Simulation summary

* Au8Ga2Sn [C2/m]: r2SCAN interband ε2 (3 eV) 7.5, interband ε2 (5 eV) 5.0
* LaRh2Pt [R-3m]: r2SCAN interband ε2 (3 eV) 17, interband ε2 (5 eV) 8.3
* Ca2ScS3 [P-3m1]: r2SCAN interband ε2 (0.5 eV) 0.02, interband ε2 (0.75 eV) 0.14, interband ε2 (1 eV) 2.5, interband ε2 (1.25 eV) 13, interband ε2 (1.5 eV) 4.6, interband ε2 (2 eV) 1.2
* Y2RhAuGa4 [Amm2]: r2SCAN interband ε2 (0.5 eV) 44, interband ε2 (0.75 eV) 26, interband ε2 (1 eV) 23, interband ε2 (1.25 eV) 26, interband ε2 (1.5 eV) 25, interband ε2 (2 eV) 21
* Mg2Au8Ge [Immm]: r2SCAN interband ε2 (3 eV) 7.9, interband ε2 (5 eV) 4.8
* Ta6NbPt [Amm2]: r2SCAN interband ε2 (3 eV) 13, interband ε2 (5 eV) 14
* Sc3Zn9Ga2 [Immm]: r2SCAN interband ε2 (3 eV) 18, interband ε2 (5 eV) 9.2
* LaY2Cu6 [P6/mmm]: r2SCAN interband ε2 (0.5 eV) 76, interband ε2 (0.75 eV) 53, interband ε2 (1 eV) 43, interband ε2 (1.25 eV) 35, interband ε2 (1.5 eV) 22, interband ε2 (2 eV) 6.8
* MgAu5Zn [P4/mmm]: r2SCAN interband ε2 (3 eV) 6.8, interband ε2 (5 eV) 4.5
* Ni2TaGa [Fm-3m]: r2SCAN interband ε2 (3 eV) 15, interband ε2 (5 eV) 13
* La2Ag3Al4Sn [P-4m2]: r2SCAN interband ε2 (0.5 eV) 45, interband ε2 (0.75 eV) 30, interband ε2 (1 eV) 22, interband ε2 (1.25 eV) 20, interband ε2 (1.5 eV) 22, interband ε2 (2 eV) 21
* Ni2PdSb [Pmmn]: r2SCAN interband ε2 (3 eV) 12, interband ε2 (5 eV) 7.4